According to rev-vdW-DF2//r2SCAN+rVV10, the reaction Sn* + 2 B(CH3)3(g) → [2 B in Sn's place, with 2 CH3 adsorbed]* + Sn(CH3)4(g) at a top Sn atom (originally bonded to 5 O) on clean (110) facet of rutile-structured SnO₂ (surface area of 1.29 nm² per cell) (remark: not checked against measurements; a state may be metastable; sensitive to the slab's thickness) has a reaction energy of the conversion of -3.42 eV.